DFT results

| Crystal | Symmetry | System | Method | Remark | Formation energy [eV] |
|---|---|---|---|---|---|
| Nb2CAs MAX phase | - | neutral H_i, 32-atom cell, from the pure elements | GGA-PBEsol | - | 1.1 |
| Si3Ge3N8 | Pm, no. 6 | neutral V_N (site 2 of 8), 28-atom cell, from the pure elements | PBEsol+D3(BJ) | doubtful: it includes the strain energy of another functional's geometry | 4.7 |
| AlGaInAs3 | P3m1, no. 156 | neutral Ga_Al, 24-atom cell, from the pure elements | r²SCAN | doubtful: it includes the strain energy of another functional's geometry | 0.4 |
| SnZrTe4 | - | neutral V_Sn in a sheet, 36-atom cell, from the pure elements | GGA-PBE | - | 1.3 |
| GaAlIn2O6 | R3, no. 146 | neutral In_Al, 40-atom cell, from the pure elements | MACE-MPA-0+D3(BJ) (machine-learned potential) | - | 3.9 |
| Zn3Mg2O5 | R3m, no. 160 | neutral Zn_Mg (site 2 of 2), 30-atom cell, from the pure elements | MACE-MPA-0 (machine-learned potential) | - | 2.3 |
| germanium nitride (Ge3N4) | P31c, no. 159 | neutral V_N (site 4 of 4), 28-atom cell, Ge-rich | GGA-PBE | - | 2.6 |
| ScLuSi2O7 | C2, no. 5 | neutral V_O (site 4 of 4), 33-atom cell, from the pure elements | LAK | doubtful: it includes the strain energy of another functional's geometry | 6.4 |
| AlAgRbKF6 | F-43m, no. 216 | neutral V_Ag, 40-atom cell, from the pure elements | GGA-PBE | doubtful: it includes the strain energy of another functional's geometry | 0.3 |
| ZrNbO4 | P-4m2, no. 115 | neutral Nb_i, under -2.4% of biaxial strain in the (001) plane, 24-atom cell, from the pure elements | LDA | doubtful: it includes the strain energy of another functional's geometry | 3.2 |
| TiHfS2Se2 | Pm, no. 6 | neutral V_S (next to 2 Hf and 1 Ti), 24-atom cell, from the pure elements | r2SCAN+rVV10 | doubtful: it includes the strain energy of another functional's geometry | 3.5 |
| ZrWCB | R3m | neutral Zr vacancy, 28-atom cell, from the pure elements | GGA-PBE | - | 5.6 |
| ZrHfCN | R3m, no. 160 | neutral V_Zr, 28-atom cell, from the pure elements | rSCAN | doubtful: it includes the strain energy of another functional's geometry | 5.2 |
| PtTl2 | I4/mcm | neutral H interstitial, 24-atom cell, Tl-rich | PET-OMat-S (machine-learned potential) | - | 0.2 |
| copper (Cu) | - | neutral N_i, 27-atom cell, from the pure elements | GGA-PBEsol | - | 2.1 |
| MnP-type palladium monogermanide | Pnma, no. 62 | neutral V_Pd, 32-atom cell, Ge-rich | r²SCAN | doubtful: it includes the strain energy of another functional's geometry | 0.7 |
| Cd2SeTe | R3m, no. 160 | neutral V_Cd (next to 1 Se and 3 Te), 28-atom cell, from the pure elements | vdW-DF | doubtful: it includes the strain energy of another functional's geometry | 1.5 |
| In5BN6 | Cm, no. 8 | neutral N_i, 36-atom cell, from the pure elements | PET-OMat-S (machine-learned potential) | - | 2.0 |
| MgCdZn2S4 | P3m1 | neutral Cd vacancy, 32-atom cell, from the pure elements | GGA-PBE | - | 3.7 |
| trichromium silicide (Cr3Si) | Pm-3n, no. 223 | neutral V_Si, 32-atom cell, Si-rich | GGA-PBEsol | - | 4.2 |
| Al4N3P | P3m1 | neutral Li interstitial, 32-atom cell, from the pure elements | GGA-PBE | doubtful: it includes the strain energy of another functional's geometry | 1.4 |
| Al3InO6 | R3, no. 146 | neutral V_Al (site 3 of 3), 40-atom cell, from the pure elements | SevenNet-l3i5 (machine-learned potential) | - | 11.4 |
| niningerite (magnesium sulfide) | - | neutral O_i, 32-atom cell, Mg-rich | WC | doubtful: it includes the strain energy of another functional's geometry | -0.7 |
| RuBiO3 | R3c, no. 161 | neutral Ru_Bi, 30-atom cell, from the pure elements | GGA-PBE | doubtful: it includes the strain energy of another functional's geometry | 1.6 |